First-principles data

We ran DFT (r2SCAN) on AgZn2AlS4 (space group I-42m, No. 121) and found that its Pugh's ratio B/G is 2.67, its longitudinal elastic wave velocity (v_l) is 5.31 km/s, its speed of sound (transverse waves) is 2.65 km/s, its average sound speed v_avg is 2.98 km/s, its Θ_D is 324 K and its κ_ph,min is 0.79 W/mK. We ran DFT (r2SCAN) on Sc2ZrZnN (space group P4/mmm, No. 123) and found that its Sc 3d contribution to N(E_F) in states per eV per Sc atom is 0.52, its Zr 4d contribution to N(E_F) in states per eV per Zr atom is 0.71, its Zn 3d contribution to N(E_F) in states per eV per Zn atom is 0.017 and its N 2p contribution to N(E_F) in states per eV per N atom is 0.034. We ran DFT (r2SCAN) on GaRhS3 (space group Pnma, No. 62) and found that its E_form is -0.7 eV per atom. When Ta3V3Pt2 (space group R32) is calculated with DFT (r2SCAN), the density of states at the Fermi energy including spin-orbit interaction is 0.79 per eV per atom and the cohesive energy with SOC is 6.33 eV per atom. We ran r²SCAN+rVV10 on CsRbAuP (space group P21/m, No. 11) and found that its valence-band separation E_v1 − E_v2 is 0.86 eV. We ran DFT (r2SCAN) on TiTaZn (space group Cmme) and found that its reflectivity (450 nm) is 51 %, its reflectivity (550 nm) is 52 %, its reflectivity (633 nm) is 53 % and its reflectivity (650 nm) is 54 %. When Cs2LiAuCl6 (space group I4/mmm, No. 139) is calculated with r²SCAN+rVV10, the m*_DOS (electrons) is 5.1 m_e, the effective density of states in the conduction band at 300 K is 2.9e+20 cm^-3, the gap to the next-higher conduction band is 4.30 eV, the effective mass of holes is 2.9 m_e, the m*_DOS,h is 4.7 m_e and the effective DOS N_v (T = 300 K) is 2.5e+20 cm^-3. When cobalt phosphosulfide (space group Pca21, No. 29) is calculated with r²SCAN shifted to the HSE06 gap, the n (E ∥ a, λ = 589 nm) is 4.40, the refractive index at 589 nm for light polarized along b is 4.42 and the refractive index n in the crystallographic c direction at λ = 589 nm is 4.40. We ran DFT (r2SCAN) on MnCu2Zn (space group Fm-3m) and found that its absorption cross section per unit volume of a small sphere in water from 400 to 700 nm is 31 μm²/μm³ and its absorption cross section per unit volume of a small sphere in water from 700 to 1350 nm is 2.4 μm²/μm³. When Ca4FeO5 (space group C2/m, No. 12) is calculated with r²SCAN+U, the conduction-band effective mass is 1.00 m_e. When Ba3Sc2O5Te (space group P4/mmm, No. 123) is calculated with DFT (r2SCAN), the valence-band separation E_v1 − E_v2 is 0.00 eV. When Sc4IrBi2 (space group I4/mcm) is calculated with DFT (r2SCAN), the average QTAIM atomic volume of Sc is 12.8 Å^3, the average QTAIM atomic volume of Ir is 29.4 Å^3 and the average QTAIM atomic volume of Bi is 45.5 Å^3. We ran DFT (r2SCAN) on Tb5Tl3 (space group P63/mcm) and found that its Re(ε) at 633 nm is 1.1 and its imaginary part of the dielectric function at 633 nm is 19. When AcNiTcO6 (space group P312, No. 149) is calculated with r²SCAN+U, the mean atoms-in-molecules (AIM) charge on Ni is 1.39 e, the mean atoms-in-molecules (AIM) charge on Ac is 2.43 e, the mean atoms-in-molecules (AIM) charge on Tc is 2.73 e and the mean atoms-in-molecules (AIM) charge on O is -1.09 e. We ran r²SCAN+rVV10 on LaZrSb2 (space group R-3m) and found that its mean atoms-in-molecules (AIM) charge on La is 1.49 e, its mean atoms-in-molecules (AIM) charge on Zr is 1.54 e and its mean atoms-in-molecules (AIM) charge on Sb is -1.51 e. We ran DFT (r2SCAN) on YVPd6 (space group P4/mmm, No. 123) and found that its ρλ product along the least favorable axis is 39.1 ×10⁻¹⁶ Ω m².